{"compound": "orthorhombic boron nitride", "space_group": "No. 42", "system": "neutral B vacancy defect (VB), 24-atom cell", "method": "r2SCAN+rVV10", "net magnetic moment of the simulation cell (spin only) [Bohr magnetons]": 3, "highest spin moment of any atom [Bohr magnetons]": 0.618}
{"compound": "(100)-oriented tetragonal Na6PbO5 surface", "space_group": "No. 107", "system": "11.7 Å film", "method": "DFT-PBE", "E_vac − E_CBM [eV]": 3.45}
{"compound": "(010)-oriented orthorhombic TaW surface", "space_group": "No. 65", "system": "11.6 Å film", "method": "DFT-PBE", "work function [eV]": 4.78}
{"compound": "BiInSe3", "system": "Ga dopant on an In site (GaIn) in a sheet, under -0.8% of biaxial strain in its plane, 1 in 7", "method": "DFT-r2SCAN", "remark": "doubtful", "ionization potential [eV]": 6.27}